Calculated properties

Formula & Space group & Theory & Result \\
\hline
C4H14F5InN2 & No. 72 & r2SCAN+rVV10 & mean electron mass 1.30 m_e \\
YNi2RhGa4 intermetallic & No. 166 & r2SCAN & field gradient Vzz (Y) 1.96 ×10²¹ V/m²; field gradient's asymmetry (Y) 0.00; field gradient Vzz (Ni) -0.58 ×10²¹ V/m²; field gradient's asymmetry (Ni) 0.00; quadrupole coupling size (Ni) 2.27 MHz; highest NQR line (Ni) 1.14 MHz \\
SrAl intermetallic & No. 59 & r2SCAN & net moment 0.06 μB/atom \\
NpO2I & P21/m & r2SCAN+rVV10 & sizes of spin moments (with spin-orbit coupling, Np) 1.64 μB \\